{"formula": "dissociation of adsorbed N₂H₄ into adsorbed NH₂NH and H on Ru(0001) with 1.3 preadsorbed Cp ligands per nm²", "case": "1.59 nm² cell", "xc": "harmonic transition-state theory on rev-vdW-DF2", "remark": "this method missed its lab check on clean surfaces' barriers", "lg(k_fwd/s⁻¹) at 200 °C": 5.7, "lg(k_fwd/s⁻¹) at 300 °C": 7.0, "lg(k_fwd/s⁻¹) at 400 °C": 7.9, "log10 of the reverse rate constant in s⁻¹ at 300 °C, per site at unit coverages": -0.4}
{"formula": "wurtzite AlN with Mg on 12.5% of the cation sites and Hf on 12.5% of the cation sites", "case": "stress-free, one quasi-random Al36Mg6Hf6N48 cell, uniform polarization reversal through the layered hexagonal structure", "xc": "r2SCAN+rVV10", "remark": "not checked against measurements", "energy barrier to polarisation reversal, ΔEb [meV per formula unit]": 116.4, "energy of the polarization-reversed state with respect to the starting state, for a fixed dopant arrangement [meV per formula unit]": -6.6, "c-axis spontaneous polarization, half the polarization change on switching [μC/cm²]": 118.7}
{"formula": "bare TiN(100)", "case": "reaction [C4H9S]* + Mo(cht)(CO)3 → [C4H9S]Mo(cht)(CO)2* + CO (Mo(cht)(CO)3 = tricarbonyl(cycloheptatriene)molybdenum) at a full inhibitor layer of butanethiol (bound by BuSH → C4H9S* + ½ H2; 5.6 per nm²), 1.78 nm² cell", "xc": "r2SCAN+rVV10", "remark": "not checked against measurements; from a constrained structure, not a true saddle; the reference layer relaxed to a lower form", "transition-state energy referenced to the reactants at infinite separation [eV]": 4.77}
{"formula": "subsurface interstitial O under the Si-terminated CoSi2(111) surface", "case": "the most weakly bound atom of an adsorbed layer of 10.1 O atoms/nm² (5 per cell), with the others left on the surface, most stable site up to 2.58 Å deep", "xc": "rev-vdW-DF2", "remark": "the layer reconstructs the surface, and other reconstructions may be lower; metastable, as a structure with a displaced host atom lies over 1 eV lower", "wavenumber ν̃ of the lowest of three localised oxygen vibrations in a static lattice [cm^-1]": 212, "vibrational wavenumber of O in the frozen host (intermediate mode of three) [cm^-1]": 503, "frozen-host frequency of the hardest of the three vibrational modes of the oxygen atom [cm^-1]": 777}